[DFT (r2SCAN)] LuCo₅P₃ (Pnma, orthorhombic): enthalpy of formation = -0.78 eV atom⁻¹